Simulation summary

Within r2SCAN meta-GGA, a Zn atom (bonded to 5 O; 3.78 Å from the defect) at an O vacancy holding two H (charge 0; as two H on metals; the missing O was bonded to 4 In; nearest metals In at 2.1 Å, In at 2.3 Å, In at 2.3 Å, In at 2.5 Å and Zn at 3.5 Å) in amorphous InGaZnO4 of low density (5.53 g/cm³) (remark: such values missed their lab check; a learned potential made the glass; the structure isn't a minimum in HSE06; the sign means little, as η is near 1) is found to have a ⁶⁷Zn quadrupolar coupling constant C_Q of -6.4 MHz and an asymmetry parameter of the nuclear quadrupole interaction of 0.97.